First-principles data

Calculations on gaseous NiOF⁻ (triplet, anion of: fluorooxonickel) with ωB97M-V//ωB97X-D3(BJ) (remark: the singlet is spin-contaminated, so the true gap is probably about twice this) yield an E_el(S = 0) − E_el(S = 1) of 0.54 eV.

With PBE0-D3(BJ)//ωB97X-D3(BJ), we obtain for gaseous NHBr⁺ (triplet, cation of: bromohydridonitrogen) (remark: the singlet is spin-contaminated, so the true gap may differ much; a ground state's spin is unsure) an E_el(S = 0) − E_el(S = 1) of 0.12 eV.